With HSE06, we obtain for Mo on the Fe site in FeAuZn (space group P4/nmm) (on 1 of 8 sublattice sites) (remark: doubtful) a total spin magnetic moment of the cell of 20.7 μB.

Calculations on Ba substituting for K in KBrF4 (space group I4/mcm) (1 in 4) with LDA yield a total spin magnetic moment of the cell of 1 μB and a largest on-site spin moment of 0.175 μB.

Calculations on P on the O site in a sheet of MoTlOCl4 (on 1 of 4 sublattice sites) with r2SCAN yield a total spin magnetic moment of the cell of 3 μB and a largest on-site spin moment of 0.475 μB.

Calculations on a neutral P-on-Ge antisite defect in PbGeP2O8 (space group C2/c) (supercell of 48 atoms) with r2SCAN+rVV10 yield a total spin magnetic moment of the cell of 1 μB and a largest on-site spin moment of 0.293 μB.

With PBEsol, we obtain for Si on the N site (site 3 of 7) in Sc3In2Ga2N7 (space group R3m) (x_Si = 4.76%) (remark: doubtful) a total spin magnetic moment of the cell of 0.439 μB and a largest on-site spin moment of 0.086 μB.

With PBEsol, we obtain for Mn substituting for Mg in CaMgGa2 (space group Fm-3m) (1 in 8) (remark: doubtful: the moment doesn't fit the electron count, so bands are partly filled on this k-mesh) a total spin magnetic moment of the cell of 3.519 μB and a largest on-site spin moment of 3.634 μB.

Calculations on a neutral O vacancy in Ba3SiO (space group Imma) (30-atom cell) with r2SCAN (remark: doubtful: the moment doesn't fit the electron count, so bands are partly filled on this k-mesh) yield a total spin magnetic moment of the cell of 1.021 μB and a largest on-site spin moment of 0.028 μB.

Calculations on W on the Sn site in stannite copper zinc tin sulphide (on 1 of 5 sublattice sites) with r2SCAN yield a total spin magnetic moment of the cell of 2 μB and a largest on-site spin moment of 1.111 μB.

Calculations on Mo substituting for V (site 1 of 4) in V2O3F3 (space group P1) (1 in 12) with r2SCAN yield a total spin magnetic moment of the cell of 7 μB and a largest on-site spin moment of 0.772 μB.

Calculations on S on the Br site in PtBr2I2 (space group C2/m) (on 1 of 10 sublattice sites) with r2SCAN+rVV10 yield a total spin magnetic moment of the cell of 1 μB and a largest on-site spin moment of 0.612 μB.

With HSE12s, we obtain for P on the Se site in MnAgIn2Se4 (space group I-42m) (on 1 of 16 sublattice sites) a total spin magnetic moment of the cell of 19.2 μB and a largest on-site spin moment of 4.588 μB.

With PBEsol, we obtain for Ta on the W site (site 1 of 2) in Mg3WO6 (space group R-3) (on 1 of 4 sublattice sites) a total spin magnetic moment of the cell of 1 μB and a largest on-site spin moment of 0.064 μB.

Calculations on Nb on the Ti site (site 1 of 2) in Cu2Ti3O8 (space group C2/m) (on 1 of 6 sublattice sites) with WC (remark: not the ground state) yield a total spin magnetic moment of the cell of 3 μB and a largest on-site spin moment of 0.470 μB.

With r2SCAN, we obtain for a neutral Ge vacancy in Hf2SnGeO8 (space group Pmmm) (48-atom cell) a total spin magnetic moment of the cell of 4 μB and a largest on-site spin moment of 0.735 μB.

With PBEsol, we obtain for Bi on the Ge site in perovskite zinc metagermanate (space group Pnma) (on 1 of 8 sublattice sites) (remark: doubtful: the k-mesh, or the interpolation on it, may be too coarse) a total spin magnetic moment of the cell of 0.926 μB.

With LDA, we obtain for vanadium on the Nb site (site 2 of 3) in Nb3WS8 (space group Cm) (on 1 of 9 sublattice sites) (remark: doubtful) a total spin magnetic moment of the cell of 0.939 μB.

Calculations on a neutral Rb vacancy in Rb2PdF3Br (space group Amm2) (28-atom cell) with r2SCAN yield a total spin magnetic moment of the cell of 1 μB and a largest on-site spin moment of 0.158 μB.

Calculations on Fe substituting for Ge in post-perovskite MgGeO3 (space group Cmcm) (25% Fe) with PBEsol+SOC yield a total spin magnetic moment of the cell of 1.999 μB, a largest on-site spin moment of 1.645 μB and a maximum on-site orbital magnetic moment (absolute value) of 0.020 μB.

With r2SCAN+rVV10, we obtain for Nb substituting for W in triclinic CuWO4 (space group P-1) (1 in 4) (remark: not the ground state) a total spin magnetic moment of the cell of 3 μB and a largest on-site spin moment of 0.691 μB.

Calculations on Se on the Cl site (site 2 of 2) in Ti2HgCl4 (space group P-1) (on 1 of 16 sublattice sites) with N12 (remark: doubtful: a missing or small moment may come from starting with too little spin, or none) yield a total spin magnetic moment of the cell of 0.057 μB and a largest on-site spin moment of 0.038 μB.

With PBEsol, we obtain for Mo on the vanadium site in Ag3VSe4 (space group Pmn2_1) (on 1 of 4 sublattice sites) a total spin magnetic moment of the cell of 1 μB and a largest on-site spin moment of 0.327 μB.

With r2SCAN, we obtain for Mo on the Si site in B20 iron monosilicide (on 1 of 16 sublattice sites) a total spin magnetic moment of the cell of 14.04 μB and a largest on-site spin moment of 1.801 μB.

Calculations on a neutral Ge vacancy defect in post-perovskite manganese metagermanate (supercell of 30 atoms) with PBEsol (remark: not the ground state) yield a total spin magnetic moment of the cell of 26 μB and a largest on-site spin moment of 4.444 μB.

Calculations on a neutral Cd vacancy defect (site 2 of 4) in ordered Cd0.5Zn0.5O (space group Cm) (supercell of 32 atoms) with BEEF-vdW (remark: doubtful: the moment doesn't fit the electron count, so bands are partly filled on this k-mesh) yield a total spin magnetic moment of the cell of 1.874 μB and a largest on-site spin moment of 0.350 μB.

Calculations on H substituting for O (site 2 of 2) in a sheet of MoO2Cl2 (1 in 8) with r2SCAN+rVV10 yield a total spin magnetic moment of the cell of 1 μB.

Calculations on a neutral native K interstitial in dipotassium diselenide (space group P-62m) (supercell of 36 atoms) with r2SCAN (remark: doubtful: the moment doesn't fit the electron count, so bands are partly filled on this k-mesh) yield a total spin magnetic moment of the cell of 0.764 μB and a largest on-site spin moment of 0.043 μB.

Calculations on Pt on the Te site in tellurium(VI) oxide (space group R-3c) (on 1 of 8 sublattice sites) with PBEsol yield a total spin magnetic moment of the cell of 1.996 μB and a largest on-site spin moment of 0.481 μB.

With WC, we obtain for Mn on the Si site in chalcopyrite zinc silicon diphosphide (space group I-42d) (on 1 of 10 sublattice sites) a total spin magnetic moment of the cell of 3 μB and a largest on-site spin moment of 3.206 μB.

Calculations on As on the O site (4-fold site) in MgVO3 (space group Cmcm) (on 1 of 18 sublattice sites) with EV93 yield a total spin magnetic moment of the cell of 4.992 μB and a largest on-site spin moment of 1.009 μB.

With LDA, we obtain for Cd substituting for Ag in KAgF4 (space group I4/mcm) (1 in 4) a total spin magnetic moment of the cell of 1 μB and a largest on-site spin moment of 0.221 μB.

Calculations on Br on the Cl site in americium(III) oxychloride (space group P4/nmm) (on 1 of 8 sublattice sites) with HSE06 yield a total spin magnetic moment of the cell of 48 μB and a largest on-site spin moment of 5.973 μB.

Calculations on a neutral native As interstitial in ordered In0.75Ga0.25As (space group Pm) (supercell of 32 atoms) with r2SCAN yield a total spin magnetic moment of the cell of 1 μB and a largest on-site spin moment of 0.274 μB.